DFT results

1. Zr migration along the Σ9 (221)[1-10] symmetrical tilt grain boundary in fcc Cu: PBEsol (remark: the same calculation in r2SCAN missed its lab check) substitutional Zr energy relative to the most stable Zr site there 0.20 eV, energy of the Zr–vacancy complex on Cu sites above the most stable Zr configuration there 0.00 eV, energy of the Zr interstitial/interstitialcy relative to the lowest-energy Zr configuration there 1.01 eV